Calculated properties

Crystal  System  Method  Remark  ²⁹Si a_iso [MHz]  b(²⁹Si) (A∥ = a + 2b) [MHz]
Si-I  O-Zn pair (O_i–Zn_Si), charge -1, spin 1/2, about Cs symmetry, nucleus: Si with 4 Si at 2.35 to 2.36 Å, 7.27 Å from the atom with the most spin  HSE  the isotropic part lacks core polarization  -34.4  -3.66